DFT results

crystal & symmetry & system & functional & remark & diffusion activation energy at constant vacancy concentration [eV] \\
\hline
TaSi2 & P6222 & Rh migration by the vacancy mechanism, on Si's site, paired with a vacancy of Si & RPBE on r2SCAN geometries & the same calculation in r2SCAN missed its lab check & 0.64 \\
NiSi2 & Fm-3m, no. 225 & aluminum diffusion via vacancies, on the Si sublattice, in a pair with one Si vacancy & optB86b-vdW on r2SCAN geometries & the same calculation in r2SCAN missed its lab check; an upper bound & 1.29 \\